Compound  Case  Theory  Remark  Result
the gas-phase reaction Hf(CH3)2Cp2 + cyclo[OSiH2OSiH2OSiH2OSiH2] → Hf(OSiH2OSiH2OSiH2OSiH2(cyclo[CHCHCHCHCH]))(CH3)2Cp  second reactant: a molecular model of a siloxane ring of four Si; surface modeled: silica  ωB97M-V//ωB97X-D3(BJ)  not checked against measurements; another of the model's groups binds in the highest saddle, which may lie too low  ΔH‡ (298 K, singlet path, vs. separated reactants) 154.3 kJ/mol
gas-phase abstraction NbH3Cp2 + NH2 → NbH2Cp2 + NH3  -  PBE0-D3(BJ)//ωB97X-D3(BJ)  the same calculation in ωB97M-V missed its lab check on activation energies  activation enthalpy ΔH‡ at 298 K for the doublet pathway from isolated reactants -15.9 kJ/mol
gas-phase protolysis WH2Cp2 + (CH3)3CNH2 → WH((CH3)3CNH)Cp2 + H2  -  PBE0-D3(BJ)//ωB97X-D3(BJ)  the same calculation in ωB97M-V missed its lab check on activation energies  ΔH‡ (298 K, singlet path, vs. separated reactants) 262.3 kJ/mol
gas-phase oxidative addition of H2S to PtCl2(CO)2 to form PtH(SH)Cl2(CO)2  -  r²SCAN-D4//ωB97X-D3(BJ)  the same calculation in ωB97M-V missed its lab check on activation energies  ΔH‡ (298 K, singlet path, vs. separated reactants) 140.8 kJ/mol
reaction of gaseous SiH(N(CH3)2)3 with Zn(C2H5)2 to give Si(CH2CH3)(N(CH3)2)3 and ZnH(C2H5)  -  PBE0-D3(BJ)//ωB97X-D3(BJ)  not checked against measurements  ΔH‡ (298 K, singlet path, vs. separated reactants) 89.0 kJ/mol
gas-phase ligand exchange CrO2Cl2 + Al(N(CH3)2)3 → CrO2(N(CH3)2)Cl + Al(N(CH3)2)2Cl  -  ωB97M-V//ωB97X-D3(BJ)  not checked against measurements; part of the path wasn't followed, so the barrier may be higher  ΔH‡ (298 K, singlet path, vs. separated reactants) -22.2 kJ/mol
exchange reaction Al(CH3)2Cl(g) + SnCl4(g) → Al(CH3)Cl2(g) + Sn(CH3)Cl3(g)  -  PW6B95-D3(BJ)//ωB97X-D3(BJ)  not checked against measurements  ΔH‡ (298 K, singlet path, vs. separated reactants) -14.7 kJ/mol
gas-phase conversion of NiCl2 to Ni(SiHCl2)Cl via silylation by SiH2Cl2 with release of HCl  -  PBE0-D3(BJ)//ωB97X-D3(BJ) (ωB97X-V for some structures)  not checked against measurements; the saddle lies below the separated products  ΔH‡ (298 K, singlet path, vs. separated reactants) 63.0 kJ/mol